SnGe2O6 in C2; r2SCAN; lattice parameter a: 9.171 Å; lattice parameter b: 4.935 Å; cell parameter along the c axis: 5.850 Å